Computed values

Crystal	Symmetry	Case	Method	Result
Sc₂HfN₃	P-3m1	neutral V_{Sc}, 24-atom cell	GGA-PBEsol	near-Fermi-level density of states (DOS, window half-width ≈ 0.4 eV) 0.099 states/eV per atom
Ta₂Mo₄B₃C	Amm2	-	DFT-LDA	near-Fermi-level density of states (DOS, window half-width ≈ 0.4 eV) 0.539 states/eV per atom
Sc₁₈Ni₆PtAu₁₁	P31m	-	optB88-vdW	near-Fermi-level density of states (DOS, window half-width ≈ 0.4 eV) 0.776 states/eV per atom
AlB2-type CrB₂	-	Sn_{Cr}, 5.56% Sn	r²SCAN	near-Fermi-level density of states (DOS, window half-width ≈ 0.4 eV) 0.341 states/eV per atom; spin polarization ratio near the Fermi energy 55.40 %; net spin magnetization integrated over the cell 36.03 μ_B; maximum local spin moment 2.229 μ_B
Ba₃BiO	R-3m	Si_{Bi}, 1 in 7	GGA-PBEsol	near-Fermi-level density of states (DOS, window half-width ≈ 0.4 eV) 0.468 states/eV per atom
Pd₇GaAs₂Te₂	I4/mmm	-	AM05	near-Fermi-level density of states (DOS, window half-width ≈ 0.4 eV) 0.338 states/eV per atom
Ta6TiC7	R-3m	N substituting for C (site 1 of 4), 14.3% N	LAK	near-Fermi-level density of states (DOS, window half-width ≈ 0.4 eV) 0.308 states/eV per atom
Zr₃TaCr₈	Cm	-	GGA-PBEsol	near-Fermi-level density of states (DOS, window half-width ≈ 0.4 eV) 0.744 states/eV per atom
Rh₂AgZn₃	Cmmm	neutral V_{Ag}, 24-atom cell	DFT-LDA	near-Fermi-level density of states (DOS, window half-width ≈ 0.4 eV) 0.286 states/eV per atom
Ca3Nb3Ir6Al2Zn	F222	-	PBEsol+SOC	near-Fermi-level density of states (DOS, window half-width ≈ 0.4 eV) 0.647 states/eV per atom; ΔE_mix vs. I-4m2 CaNbIr₂Al and I-4m2 CaNbIr₂Zn -4.283 meV per atom
Ti₂Ru₃Ga	P-3m1	-	r²SCAN	near-Fermi-level density of states (DOS, window half-width ≈ 0.4 eV) 0.548 states/eV per atom
La₂Rh₃Al	R-3m	-	vdW-DF-cx	near-Fermi-level density of states (DOS, window half-width ≈ 0.4 eV) 0.443 states/eV per atom
layered perovskite Sr₂RuO₄	I4/mmm	Sc_{Sr}, 1 in 10	HSE	near-Fermi-level density of states (DOS, window half-width ≈ 0.4 eV) 0.271 states/eV per atom
La₅Sn₂Ge	Pbam	-	r2SCAN+rVV10	near-Fermi-level density of states (DOS, window half-width ≈ 0.4 eV) 0.903 states/eV per atom
Zr2NbSi2	P4/mbm	neutral H interstitial, 30-atom cell	HSE12s	near-Fermi-level density of states (DOS, window half-width ≈ 0.4 eV) 0.334 states/eV per atom
Sr₂RuCoSi₂	P-4m2	neutral V_{Sr}, 24-atom cell	OFR2	near-Fermi-level density of states (DOS, window half-width ≈ 0.4 eV) 0.542 states/eV per atom